With DFT-PBE, we obtain for the (010) surface of KSb (P21/c) (7.1 Å film) an ionization potential of 3.13 eV.
With DFT-PBE, we obtain for Hf2SiGeO8 (Cmmm) a calculated band gap of 1.53 eV.
Calculations on a film, in (11-20) orientation, of Ge$_3$C (thickness ≈ 7 Å) with DFT-PBEsol yield a calculated band gap of 0.18 eV.
With PBE+D3(BJ), we obtain for a sheet of SnPt3S8 (P-3m1) (2 layers) an electron affinity of 4.93 eV.
Calculations on a neutral vacant Ta site (site 2 of 3) in TiTa$_3$Al$_2$C$_2$ (P3m1, #156) (supercell of 32 atoms) with DFT-r2SCAN yield a density of states within about 0.4 eV of the Fermi level of 0.333 states/eV per atom.
With PBE+D3(BJ), we obtain for an ultrathin sheet of monoclinic indium monoselenide (layer count 2) an ionization potential of 5.46 eV.
With DFT-PBE, we obtain for B substituting for C in Nb2C (P-3m1) (1 in 9) a lattice constant a of 3.139 Å, a lattice constant c of 4.995 Å, a mean distance from the doped site to its 6 nearest neighbours of 2.235 Å and a change in volume per atom of 0.493 %.
Calculations on O-site P (site 1 of 2) in YSi$_2$NbO$_8$ (I-4, #82) (sublattice concentration 1/16) with HSE06@PBE yield a calculated widest gap near the Fermi level of 1.449 eV, a calculated gap between filled and empty levels of 1.154 eV, a net spin moment of the cell of 1 μB and a largest spin moment on one atom of 0.567 μB.